formula	space group	method	calculated excess of the optical onset over the energy gap [eV]	absorption threshold for vertical transitions at α = 10 μm⁻¹ [eV]	α_dir(589 nm) [per μm]	theoretical maximum power conversion efficiency of a 0.5 μm thick solar cell from direct absorption [%]
Bi3PSe3	P21/m	r²SCAN+rVV10 shifted to the HSE06 gap	0.07	1.20	73	26.7
Mg2PdO4	Imma	r²SCAN shifted to the HSE06 gap	0.69	3.66	0.00	2.9